formula, space group, system, method, remark, result
alpha-quartz silica, P3221, "N-As pair (N_O–As_Si), defect charge +1, C1 point symmetry", HSE06 at r2SCAN's lattice, -, N-Si bond distance at the defect site 1.764 angstrom
"Si3N4(0001) (β phase, NH2: 6.0 nm⁻², NH: 6.0 nm⁻²)", -, "surface N atom (bonded to 2 Si, and to Hf of the adsorbate; 1.5 Å below the adsorbate-free surface's top heavy atom) beside the adsorbed product of the step N-H* + HfBr4 → N-HfBr3* + HBr, surface coverage 0.67 nm⁻²", r2SCAN+rVV10, the product may have lower forms, internuclear distance of the nitrogen-silicon bond 1.70 angstrom; surface–adsorbate N–Hf bond length 2.09 angstrom